Calculated properties

Within HISS, an O vacancy near the SiO2/Si0.5Ge0.5(001) interface, with Si0.5Ge0.5 strained to Si (2.0 Å into the amorphous SiO2 from interface 1, total charge 0, reaction: Si-Si + HF → Si-F + H-Si) (remark: one path at one site in one model; an end point may not be fully relaxed; the path dips below its end; the products have a lower arrangement; not checked against measurements) is found to have a final-state energy on the reaction path, measured from the unreacted neutral site and isolated HF of -0.82 eV. Within r2SCAN, an O vacancy near the interface of Si4O5N2 on Si(001) (4.7 Å into the amorphous Si4O5N2 from interface 1, total charge 0, reaction: among the atoms of Si-Si + HF, a step that breaks F-H and forms Si-H and Si-F) (remark: one path at one site in one model; may include a change elsewhere in the stack; the products have a lower arrangement; not checked against measurements) is found to have a final-state energy on the reaction path, measured from the unreacted neutral site and isolated HF of -3.84 eV. Within HISS, a regular Si-N bond near the nitridated SiO2/4H-SiC interface on either polar face of 4H-SiC (0.3 Å into the amorphous SiO2 from interface 1, the Si face, (0001), of 4H-SiC against nitrided SiO2, total charge 0, reaction: Si-N + HF → Si-F + H-N) (remark: one path at one site in one model; an end point may not be fully relaxed; not checked against measurements) is found to have a final-state energy on the reaction path, measured from the unreacted neutral site and isolated HF of 0.96 eV.